Computed values

[r²SCAN + SOC] K2NiF4-type ZrBa2S4, free carriers (electrons) (remark: The undoped crystal's own electrons and holes change the coefficient by 10 μV/K or more up to 10¹⁸ per cm³ at 900 K, and the second set's often at heavier doping and lower temperature too. Those values hang on the gap, and on giving electrons and holes the same relaxation time. r2SCAN usually makes a gap too narrow. HSE06 gives these bands a gap of 1.35 eV): thermopower at 900 K for a doping level of 1e+18 cm⁻³ = -457 μV/K, thermopower at 900 K for a doping level of 1e+19 cm⁻³ = -348 μV/K, thermopower at 900 K for a doping level of 1e+20 cm⁻³ = -155 μV/K
[HSE06 + SOC] K2CN2 (space group C2/m, monoclinic), free carriers (electrons): thermopower at 900 K for a doping level of 1e+18 cm⁻³ = -592 μV/K, thermopower at 900 K for a doping level of 1e+19 cm⁻³ = -394 μV/K, thermopower at 900 K for a doping level of 1e+20 cm⁻³ = -204 μV/K, thermopower at 900 K for a doping level of 1e+21 cm⁻³ = -65 μV/K
[r²SCAN + SOC] CaBa2B6O12 (space group R-3c, rhombohedral), free carriers (electrons): thermopower at 900 K for a doping level of 1e+18 cm⁻³ = -564 μV/K, thermopower at 900 K for a doping level of 1e+19 cm⁻³ = -367 μV/K, thermopower at 900 K for a doping level of 1e+20 cm⁻³ = -179 μV/K
[HSE06 + SOC] AlGaCu2Se4 (space group I-4, tetragonal), free carriers (electrons): thermopower at 900 K for a doping level of 1e+18 cm⁻³ = -399 μV/K, thermopower at 900 K for a doping level of 1e+19 cm⁻³ = -211 μV/K, thermopower at 900 K for a doping level of 1e+20 cm⁻³ = -91 μV/K